Within r2SCAN meta-GGA, orthorhombic V3WCo2Ge3 (Amm2, #38) is found to have a volume of 13.4 Å³ per atom.
AgCu2Al (P4/mmm) was studied in DFT (PBEsol), where its volume equals 13.5 Å³ per atom.